MgWO<sub>4</sub>(010) (wolframite type) covered by Cu<sub>3</sub>Au(111) by r²SCAN+rVV10 -> interfacial separation 2.31 Å
Ru<sub>2</sub>B<sub>3</sub>–Si(110) interface by DFT-r2SCAN -> specific interfacial energy 1.07 J/m^2